First-principles data

At the GGA-PBEsol level, MoCuAl4 (101) in P4/mmm, No. 123 (16.9 Å thin film) shows a surface energy γ of 1.45 J/m^2. According to HSE, a neutral Mg-on-In antisite (site 2 of 5) in MgLa3In12 in P4/mmm, No. 123 (calculated in a cell of 32 atoms) has a density of electronic states g(E) within roughly 0.4 eV on either side of the Fermi level of 0.366 states/eV per atom. According to HISS, CoPtF6 in R-3 has a calculated Eg of 4.30 eV. According to HSE, KTlSe3 in Cmc21, No. 36 has a calculated direct band gap of 1.277 eV. At the SevenNet-l3i5 (machine-learned potential) level, Ca3Zn5Ru2O12 in R32, No. 155 (remark: doubtful: the cell and its end members may not have kept one structure) shows an energy relative to the composition-weighted average of Ca4RuO6 and Zn4RuO6 in their R-3c forms of 8.926 meV per atom. According to EAM (force field), ZrTi2Pt9 in P-3m1, No. 164 has a compression modulus of 187 GPa. According to DFT-LDA, TaNb2Mo3 (110) in P4/mmm, No. 123 (9.0 Å thin film) has an E_vac − EF of 4.30 eV. According to r²SCAN, RbAgF2 in R-3m (remark: doubtful: it includes the strain energy of another functional's geometry) has a formation enthalpy of -1.94 eV/atom. According to WC, CaMgTi2O6 in Pmn21, No. 31 (remark: doubtful: it includes the strain energy of another functional's geometry) has an energy relative to the composition-weighted average of CaTiO3 and MgTiO3 in their Pnma forms of 17.00 meV per atom. At the r2SCAN+D3(BJ)-ATM level, a H substitutional on O (5-fold site) in Sr3SiO5 (tristrontium silicate) in P4/ncc, No. 130 (site fraction 1/20) shows a total magnetic moment per cell of 1 μB and a highest spin moment of any atom of 0.064 μB. According to SevenNet-0 (machine-learned potential), Ti5Fe4Rh (110) in P4/mmm, No. 123 (6.2 Å thin film) has a surface energy γ of 1.91 J/m^2. At the GGA-PBEsol level, a N substitutional on C (next to 4 Ta and 2 W) in Ta2W3TiC6 in P4mm, No. 99 (site fraction 1/24) shows a substitution energy E_sub of -0.92 eV.